{"formula": "Pd6Pt3AsTe17", "sg": "P3m1", "xc": "r2SCAN", "magnetization M [μB/atom]": 0.00}
{"formula": "Cd15Zn16InPTe31", "sg": "Cm", "xc": "HSEsol", "magnetization M [μB/atom]": 0.00}
{"formula": "HfSn2O4", "sg": "P42/mbc", "xc": "r2SCAN", "magnetization M [μB/atom]": 0.00}
{"formula": "LiGeS2", "sg": "Pbam", "xc": "HSE06", "magnetization M [μB/atom]": 0.00}
{"formula": "Na2B5C2N3", "sg": "C2", "xc": "r2SCAN", "magnetization M [μB/atom]": 0.00}
{"formula": "LaHfTaW2MoS10", "sg": "P2_1/m", "xc": "r2SCAN+rVV10", "magnetization M [μB/atom]": 0.00}
{"formula": "CrRu15GaGe15", "sg": "R3", "xc": "r2SCANh", "magnetization M [μB/atom]": 0.00}
{"formula": "Y2Al2Si2As", "sg": "R-3m", "xc": "r2SCAN+rVV10", "magnetization M [μB/atom]": 0.00}
{"formula": "Li2SiS3", "sg": "Cmc2_1", "xc": "r2SCAN+rVV10", "magnetization M [μB/atom]": 0.00}
{"formula": "Mg4As2Te", "sg": "I-4m2", "xc": "HSE06+D3", "magnetization M [μB/atom]": 0.00}
{"formula": "GdMgAlSiN4", "sg": "I-4", "xc": "HSE06", "remark": "the magnetic order is undecided", "magnetization M [μB/atom]": 0.00}
{"formula": "Ba3HfO4(O2)", "sg": "P2/m", "xc": "r2SCAN", "magnetization M [μB/atom]": 0.00}